Crystal & System & Functional & Remark & log10 of the uptake rate ratio of W(110) to SiO$_2$ at 150 °C & log10 of the uptake rate ratio of W(110) to SiO$_2$ at 250 °C & log10 of the uptake rate ratio of W(110) to SiO$_2$ at 350 °C \\
\hline
bare W(110) as against amorphous SiO$_2$ with 4.1 × 10¹⁴ OH/cm² & initial uptake of bis(diethylamino)silane after the inhibitor aniline (100 Pa; a layer with a one-molecule gap in each cell wherever it stays), P$_{prec}$ = 10 Pa & transition-state theory on optB88-vdW//r2SCAN+rVV10 (no better than guessing on published processes) & r2SCAN+rVV10 missed its lab check on sticking probabilities; first steps on ideal surfaces, not a film's selectivity; one patch of a glass that a learned potential made; the reference surface relaxed to a lower form; the slab has a lower form; this approach missed its lab check on selectivity; uptake on W(110) may be too high & 0.0 & 0.0 & 0.3 \\